Calculated properties

Q: What does HSE06-D3(BJ) on r²SCAN+rVV10 geometries give for a bilayer of GaSe-type Ga2SSe (S-Ga-Ga-Se from the bottom) on HfS2 in AbC CbbC stacking (sites lettered from the bottom, anions in capitals, strained to a common lattice) (remark: not checked against measurements; sensitive to the layer spacing, which this method didn't relax)?
A: The energy relative to AbC AccA stacking is 99.92 meV per unit cell.

Q: What does r²SCAN+rVV10 give for a t-HfO$_2$ (101) slab in vacuum (P42/nmc, 8 cation layers) (each surface loses 4 O per 45 Å² cell and gains 2 F per O lost, hkl referred to a 3.6 × 3.6 × 5.2 Å cell) (remark: not checked against measurements; it may have no barrier to the lower form; only metastable; the k-mesh can miss a band edge)?
A: The electron affinity χ referenced to the bulk CBM on the side with the higher vacuum level is 4.82 eV and the E$_{vac}$ − E$_{CBM}$(bulk) at the face with the lower vacuum level is 4.78 eV.

Task: estimate the r²SCAN+rVV10 on rescaled rev-vdW-DF2 geometries result for near-surface diffusion of P deeper into Ni/Si-terminated NiSi(111) (cell convention b < a < c, P, 1.3 nm⁻², most stable site with depth d ≤ 2.15 Å → most stable site with 2.15 Å ≤ d ≤ 4.3 Å) (remark: not checked against measurements; metastable, as a structure with a displaced host atom lies over 1 eV lower; the saddle leads to a state with a displaced host atom; not the effective barrier, as the route passes a lower minimum that would trap the atom).
Answer: saddle-point energy relative to the initial site, ZPE not included 1.22 eV

Task: estimate the r²SCAN+rVV10 result for AlEt3 adsorbed on Si(100)-(2×1), with one NH2 and one H on each dimer, and every NH2 on the same side of the row (not dissociated, surface concentration 0.85E14 cm-2).
Answer: adsorbate net charge from Bader analysis -0.02 e and adsorbate-induced shift of the vacuum level 0.70 eV

Task: estimate the PW6B95-D3(BJ)//ωB97X-D3(BJ) result for the reactant adduct in the vapor-phase ligand-exchange step HfHCl$_3$ + BH$_3$ → HfH$_2$Cl$_2$ + BH$_2$Cl (singlet spin state) (remark: not checked against measurements).
Answer: ΔH(298 K) relative to separated reactants -220.7 kJ/mol

Task: estimate the HSE06 ΔSCF on r²SCAN+rVV10 geometries result for a C atom (bonded to H and 2 C) of intact adsorbed acetylacetone (enol) on bare zinc-blende ZnS(110) (coverage 0.82 per nm²) (remark: its lab check passed, but had no case like this; less sure, as electrons probably drifted into a level that the hole pulls down).
Answer: C 1s core ionization energy (relative to the vacuum level of the surface with no adsorbate, calibrated using one experimental peak) 290.66 eV

Task: estimate the PBE0-D3(BJ)//ωB97X-D3(BJ) result for gaseous YCp2(SH) (name: bis(cyclopentadienyl)(sulfanyl)yttrium) (remark: not checked against measurements).
Answer: vertical ionization energy 8.26 eV, adiabatic ionisation potential (AIP) 7.74 eV, EA_vert 0.31 eV, adiabatic electron affinity (AEA) 0.46 eV and VDE (anion) 0.53 eV

Task: estimate the ωB97M-V//r²SCAN+rVV10 result for the ligand transfer O* + PCl3 → O-PCl2* + Cl*, which hands Cl to a top Y atom (originally bonded to 5 O) on clean bixbyite Y$_2$O$_3$(111) (cell area 1.94 nm²) (remark: not checked against measurements; a barrierless path may exist; a lower path may exist; the ligand ends on another atom).
Answer: energy barrier from the adsorbed state 0.18 eV, transition state energy with respect to the separated reactants -0.77 eV, activation energy of the reverse reaction 3.01 eV and E$_a$,overall (largest rise from any state to a later one) 0.18 eV

Task: estimate the DD-r²SCAN result for an iron-for-silicon substitution in 4H-silicon carbide (at a hexagonal (h) Si lattice site, total spin moment 3 μB in the +1 charge state and 4 μB in the 0 charge state) (remark: the spin is unsure; such values missed their lab check).
Answer: E$_{em}$ for electron capture at q = +1 (vertical, if radiative) 2.59 eV, vertical photoionization energy for electron emission from charge state 0 3.18 eV, vertical emission energy for radiative hole capture at charge state 0 0.32 eV and vertical optical ionization energy, hole to the valence band, initial charge state +1 0.91 eV

Q: What does HSE06 give for oxygen vacancy near the GeO$_2$/Ge(111) interface (site in the amorphous GeO$_2$ film, 1.4 Å off interface 1, CN = 2 (Ge)) (remark: one site in one model)?
A: The net spin moment of the cell at charge +2 is 0.00 μB and the minimum germanium–germanium separation across the vacancy in the +2 charge state is 5.38 angstrom.

Q: What does r²SCAN ΔSCF give for an O atom (of a hydroxyl; neighbours Zn at 1.95 Å (which has 4 O), Zn at 2.02 Å (4 O), Zn at 2.30 Å (5 O); H at 0.974 Å; 0.97 Å from the defect) at interstitial H (charge -1; as a hydroxyl; nearest metals Zn at 2.6 Å, Zn at 2.6 Å, Zn at 2.6 Å, Ga at 2.7 Å and Zn at 2.7 Å) in amorphous InGaZnO_x (In/Ga/Zn molar ratio 1/3/6) (remark: a learned potential made the glass; metals trap two of the electrons, and in HSE06 such forms are almost never as stable as charge +1; includes a lasting rearrangement of the glass; without the cell's charged background, about 0.2 eV higher per unit of positive charge)?
A: The E$_B$(O 1s) − ⟨E$_B$(O 1s, defect-free film)⟩ is 0.85 eV.

Task: estimate the r2SCAN result for a ruthenium-for-zinc substitution in wurtzite zinc oxide [No. 186] (N↑ − N↓ equivalent to 1 μB at q = +3 and 0 μB at q = +2) (remark: one charge would lose its carrier to a band; such energies were too low in their lab check).
Answer: E$_{em}$ for electron capture at q = +3 (vertical, if radiative) 0.89 eV and vertical optical ionization energy, hole to the valence band, initial charge state +3 0.37 eV

Task: estimate the r²SCAN+rVV10//rev-vdW-DF2 result for AlH2(iPr-amd) adsorbed on Al/Cu-terminated θ-CuAl2(101) (iPr-amd: N,N'-diisopropylacetamidinate) (remark: the same calculation in rev-vdW-DF2 missed its lab check).
Answer: E$_{ad}$ (negative = bound) -1.80 eV and E$_{form}$ using solid Al and CH$_4$, NH$_3$ and H$_2$ gases as references 5.37 eV

Task: estimate the binary-encounter-Bethe (BEB) theory on Hartree-Fock orbitals with an ωB97M-V threshold result for gaseous TeMe(OSiMe3) (name: methyl(trimethylsiloxo)tellurium) (remark: not checked against measurements).
Answer: rate coefficient for ionization by electron impact (Maxwell–Boltzmann distribution, k_BT_e = 2 eV) 9.2e-16 m³/s, rate coefficient for ionization by electron impact (Maxwell–Boltzmann distribution, k_BT_e = 3 eV) 5.7e-15 m³/s, rate coefficient for ionization by electron impact (Maxwell–Boltzmann distribution, k_BT_e = 5 eV) 3.2e-14 m³/s and rate coefficient for ionization by electron impact (Maxwell–Boltzmann distribution, k_BT_e = 10 eV) 1.5e-13 m³/s

Q: What does r2SCAN give for oxygen-doped 4H-SiC (P6_3mc) with [O_Si] = 7.6×10²⁰ cm⁻³ (1.56% of that sublattice) (ordered neutral dopants, h site next to 4 C, undoped-host r2SCAN lattice, site symmetry Cs, no SOC) (remark: not checked against measurements; another form is close in energy, and other methods may prefer it)?
A: The CB velocity ratio (doped/undoped, corrected for zone folding, at the E$_F$ expected for 1 e⁻ per dopant) is 0.98, the conduction-band unfolding weight at the nominal Fermi energy for one electron per impurity is 84 %, the O character of the conduction band at the Fermi level corresponding to one electron per dopant is 1.4 % and the contribution of the replaced host atom to the conduction band before doping, at the Fermi level for one electron per dopant is 1.2 %.

Q: What does LAK on r²SCAN geometries give for a Ga atom (bonded to 4 O; 3.02 Å from the defect) at an O vacancy holding one H (charge +1; as H on metal; the missing O was bonded to 3 Ga; nearest metals Ga at 1.7 Å, Ga at 2.1 Å, Ga at 3.0 Å, Ga at 3.0 Å and Zn at 3.1 Å) in a-GaZnO (Ga:Zn = 2:1) (remark: such values missed their lab check; a learned potential made the glass)?
A: The ⁷¹Ga C_Q is -13.8 MHz.